Compound & Space group & Method & Energy of formation [eV/atom] \\
\hline
C14H12ClN3OS & P-1 & r²SCAN+rVV10 & -0.11 \\
Ti2Ta4C3P3 & C2/c & r²SCAN & -1.00 \\
Ti3Cr2Ge3 & P63/mcm & r²SCAN & -0.47 \\
Sr8In2Ge (strontium indium germanide) & No. 12 & r²SCAN & -0.39 \\
Sc(NH3)(NH2)F2 & No. 14 & r²SCAN+rVV10 & -1.55 \\
Bi2Sn3Te6 & R3m & r²SCAN+rVV10 & -0.25 \\
NaPuO3 (sodium plutonium oxide) & No. 62 & r²SCAN+U & -2.72 \\
TlRu(HF2)F4 & No. 1 & r²SCAN & -1.93 \\
LiUO2(PO4) (lithium uranyl phosphate) & No. 2 & r²SCAN & -2.86 \\
Ni4IrPd & P4/mmm & r²SCAN & 0.06 \\
Cu5SnO4(BO3)2 & P21/c & r²SCAN & -1.43 \\
YIr2Al3 intermetallic & No. 191 & r²SCAN & -0.91 \\
Sc2Rh3Zn2 intermetallic & No. 12 & r²SCAN & -0.75 \\
Na5MoO5 (sodium molybdenum oxide) & No. 12 & r²SCAN+U & -1.81 \\
CaAg8Ga4 intermetallic & No. 139 & r²SCAN & -0.13 \\
Rb2Sc2PaSe6 (rubidium scandium protactinium selenide) & No. 12 & r²SCAN+rVV10 & -1.81 \\